## PdTeICl (space group P-1)
rev-vdW-DF2 results
crystal density: 6.18 g/cm³
energy relative to the most stable decomposition products: -3 meV per atom

## RaSi2O5 (space group C2/c)
DFT-r2SCAN results
crystal density: 4.71 g/cm³
energy relative to the most stable decomposition products: -6 meV per atom
E_coh per atom: 6.27 eV atom⁻¹

## monoclinic Nb6C5
DFT-r2SCAN results
crystal density: 7.62 g/cm³
energy relative to the most stable decomposition products: -66 meV per atom
E_coh per atom: 7.66 eV atom⁻¹
total DOS at the Fermi energy: 0.36 per eV per atom

## SnO(SO4) (space group C2/c)
r2SCAN+rVV10 results
crystal density: 4.23 g/cm³
energy relative to the most stable decomposition products: 30 meV per atom
E_coh per atom: 4.50 eV atom⁻¹

## clinopyroxene MgGeO3 (space group C2/c)
DFT-r2SCAN results
crystal density: 4.43 g/cm³
energy relative to the most stable decomposition products: -8 meV per atom
E_coh per atom: 5.17 eV atom⁻¹
measured: MgGeO3 (ilmenite, R-3): density = 4.97 g/cm³

## AgSbTe (space group C2/m)
DFT-r2SCAN results
crystal density: 6.69 g/cm³
energy relative to the most stable decomposition products: 46 meV per atom
E_coh per atom: 2.60 eV atom⁻¹
total DOS at the Fermi energy: 0.20 per eV per atom

## RaMgCrF7 (space group P2_1/c)
r2SCAN+U results
crystal density: 5.39 g/cm³
energy relative to the most stable decomposition products: 8 meV per atom

## Sc2Te (space group Pnma)
DFT-r2SCAN results
crystal density: 5.08 g/cm³
energy relative to the most stable decomposition products: -7 meV per atom
E_coh per atom: 4.37 eV atom⁻¹
total DOS at the Fermi energy: 0.80 per eV per atom

## HfTi2C2 (space group R-3m)
DFT-r2SCAN results
crystal density: 7.53 g/cm³
energy relative to the most stable decomposition products: 71 meV per atom
E_coh per atom: 7.03 eV atom⁻¹
total DOS at the Fermi energy: 0.55 per eV per atom

## HfBeSi (space group P6_3/mmc)
DFT-r2SCAN results
crystal density: 8.53 g/cm³
energy relative to the most stable decomposition products: -89 meV per atom
E_coh per atom: 5.65 eV atom⁻¹
total DOS at the Fermi energy: 0.12 per eV per atom

## MnAs2Se4 (space group C2/m)
r2SCAN+rVV10 results
crystal density: 5.21 g/cm³
energy relative to the most stable decomposition products: 19 meV per atom
E_coh per atom: 3.26 eV atom⁻¹

## MnCN2 (space group R-3m)
DFT-r2SCAN results
crystal density: 3.46 g/cm³
energy relative to the most stable decomposition products: 6 meV per atom
E_coh per atom: 5.41 eV atom⁻¹